r2SCAN meta-GGA gives Nb3Rh (Pm-3n) a ν_H of 0.308, a polycrystalline P-wave velocity of 6.048 km/s, a polycrystalline transverse sound velocity of 3.185 km/s and a Debye temperature from elastic wave velocities of 412.0 K.